| Crystal | Symmetry | System | Functional | Remark | Result |
|---|---|---|---|---|---|
| adsorbate-free W(110) surface | - | ordered monolayer of the carboxylic acid C13H26O2 (R-COOH → RCOO* + ½ H2, R = dodecyl), coverage 4.72 molecules nm⁻², 1 per surface cell | BEEF-vdW on rev-vdW-DF2 geometries | not checked against measurements | average reaction energy per adsorbate (uncoated surface and gas as reference, negative = favourable) -2.75 eV; work function of the bare surface 5.07 eV |
| ~[0.28 -0.32 0.39] fault (initially a 1/2[1 1̄ 1](2 3 1) APB) in IrAl (CsCl structure) | - | - | PBEsol + SOC + Landauer transport | the same calculation in r2SCAN missed its lab check on pure metals' clean boundaries; it slid to another displacement vector as it relaxed | ASR (area-specific resistance) 7.25 fΩ m²; average probability of electron reflection 69.1 %; Landauer conductance per unit cross-sectional area 0.09533 ×10¹⁵ S/m² |
| elementary step Al(CH₃)F* + * → AlF* + CH₃* on Mo(110) | - | - | harmonic transition-state theory on RPBE//rev-vdW-DF2 | no saddle, as the path falls straight to the products | log10 k_fwd (s⁻¹) at 200 °C 9.5; log10 k_fwd (s⁻¹) at 300 °C 9.8; log10 k_fwd (s⁻¹) at 400 °C 10.1; log10 of the reverse rate constant in s⁻¹ at 300 °C, per site at unit coverages 6.9 |
| elementary step CH₃CCH* + * → CH₃CC* + H* on Mo₅Si₃(110) with Si termination | - | - | RPBE//rev-vdW-DF2 | not checked against measurements | ΔE of reaction with adsorbates at infinite separation 0.40 eV |
| Zr-alloyed SrTiO₃ perovskite with 1 Zr on the Ti sublattice per 4 formula units | - | epitaxial (001) film, +2% in-plane biaxial strain, P1 symmetry, axes a_pc ≤ b_pc | DFT (LDA) | not checked against measurements; for one orientation of the dopants; the cell is polar, so this may be a frozen ferroelectric's response; omits the quantum motion that keeps real SrTiO3 non-polar; includes local shifts around the defects | point-charge polarization with formal ionic charges 22.0 μC/cm² |
| low-density a-InGaZnO₄ (ρ = 4.75 g/cm³) | - | Zn atom (bonded to 3 O at 1.84 to 2.00 Å), pristine, quenched model 7 | r2SCAN with semicore states | such values missed their lab check; a learned potential made the glass | ⁶⁷Zn NQCC (C_Q) 52.3 MHz |
| aqueous-phase, H₂PO₄⁻-mediated Si–N hydrolysis of the SiN_x cluster model Si(NH₂)₃-NHSiH₃ | - | plus 3 explicit H2O, etchant conc. 1 M, proceeding associatively on a path other than the lowest found | r2SCAN-D4/SMD//B3LYP-D4 | this method missed its lab check; ωB97M-V's Si-N barriers are far below those from measured etch rates | overall free-energy barrier ΔG‡ (25 °C, largest climb from the reactants or any earlier minimum) 39.1 kJ/mol |
| reaction Ir(acac)(CO)2* → Ir(CH3C(O)CC(CH3)O)(CO)2* + H* on Ir(111) precovered with 5.6 CO per nm² | - | 1.61 nm² cell, acac: acetylacetonate | RPBE//rev-vdW-DF2 | the clean surface's cell may differ in width | transition-state destabilisation relative to the clean surface, both energies referenced to the gas (positive = less stable) 1.99 eV |
| interstitial H in amorphous In-Ga-Zn oxide (In:Ga:Zn = 2:1:3) | - | 162-atom sample no. 6, Fermi level at the conduction band minimum, against ½H2 | HSE06 (relaxed in HSE06) | a learned potential made the glass; not checked against measurements; includes a lasting rearrangement of the glass | ΔE_f of OH adjacent to two trapped electrons at its lowest-energy site (q = -1) 0.53 eV |
| CuScSi | P6̄2m | after r2SCAN structural relaxation | r2SCAN + Boltzmann transport with a constant relaxation time | this method missed its lab check on Hall coefficients for a constant mean free path; so anisotropic that a polycrystal's value can lie far from the mean | initial slope dρ_H/dB of the ordinary Hall resistivity for B ∥ a at 295 K (negative if electron-like) -4.92 ×10⁻¹⁰ m³/C; low-field ordinary Hall coeff. (295 K, B ∥ c, n-type negative) 27.7 ×10⁻¹⁰ m³/C; low-field ordinary Hall constant at 295 K, averaged over field directions (positive if hole-like) 5.95 ×10⁻¹⁰ m³/C |
| amorphous Al2O3 with 7.2 F per nm² | - | reaction Al* + 3 F* + HBr(g) → Al vacancy + AlF2Br(g) + HF(g) at a top Al atom (originally bonded to 2 O and 2 F), 1.11 nm² cell | ωB97M-V//r2SCAN+rVV10 | r2SCAN+rVV10 missed its lab check on which materials etch; one patch of a glass that a learned potential made; the surface is metastable, as it has a lower form | ΔE_rxn per atom removed (overall reaction) 3.37 eV |
| monoclinic (P21/c) Hf0.5Zr0.5O2 with Mg on 6.25% of the cation sites and compensating vacancies on 3.12% of the O sites | - | clamped to the polar phase's (111) plane at +2% biaxial strain, in its own lowest orientation, one quasi-random Hf15Zr15Mg2O62 cell | r2SCAN+rVV10 | not checked against measurements | calculated E_gap (counting any defect levels) 4.1 eV |
| amorphous In-Zn oxide (In:Zn = 1:3) | - | O atom (bonded to 1 In and 3 Zn; 3.71 Å from the defect) at interstitial H (charge -1; as a hydroxyl; nearest metals Zn at 2.3 Å, Zn at 2.5 Å, Zn at 2.6 Å, In at 2.7 Å and Zn at 3.0 Å) | DFT-r2SCAN | such values missed their lab check; a learned potential made the glass; it may ionize in a larger cell; metals trap two of the electrons, and in HSE06 such forms are almost never as stable as charge +1 | C_Q (e²qQ/h) of ¹⁷O -1.79 MHz; quadrupolar asymmetry 0.32 |
| dissociative ionization of gas-phase SeOF₄ by electron impact to give SeF₄⁺ + O + 2e⁻ | - | - | B2GP-PLYP-D3(BJ)//ωB97X-D3(BJ) | not checked against measurements | reaction threshold energy from thermochemistry at 0 K 14.23 eV |
| clean (0001) face of beta-Si₃N₄ | - | etch step CF3I(g) → CF2 (on 1 N) + F (on 1 Si) + I (on 1 Si) (CF3I breaking its C-I bond), simulation cell of 1.50 nm² | transition-state theory on r2SCAN+rVV10 | not checked against measurements; the surface is metastable, as it has a lower form | log10 of the elementary-step rate per free surface site in s⁻¹ from the gas at p = 1 Torr and T = 250 °C -1.5; log10 of the elementary-step rate per free surface site in s⁻¹ from the gas at p = 1 Torr and T = 600 °C -0.2; log10 of the rate constant in s⁻¹ for passage from the adsorbed state through the TS at 25 °C -11.6; log10 of the rate constant in s⁻¹ for passage from the adsorbed state through the TS at 250 °C -1.0; log10 of the rate constant in s⁻¹ for passage from the adsorbed state through the TS at 600 °C 4.7 |
| Cu(111) (clean surface) | - | reaction Ru(EtCp)2 → C14H17Ru* + H* (by C-H scission; Ru(EtCp)2 = bis(ethylcyclopentadienyl)ruthenium) at a full inhibitor layer of iodoethane (bound by EtI → C2H5* + I*; 2.7 per nm²), less one molecule per cell,, lateral cell area 1.48 nm², under 10 Pa of gas | transition-state theory on r2SCAN+rVV10 | not checked against measurements; an unconfirmed saddle; assumes that the H is carried off; with estimated vibrations | log10 of the site-normalized net reaction rate in s⁻¹ at 150 °C, with competing channels neglected 1.5; log10 of the site-normalized net reaction rate in s⁻¹ at 250 °C, with competing channels neglected 1.1; log10 of the site-normalized net reaction rate in s⁻¹ at 350 °C, with competing channels neglected 0.9 |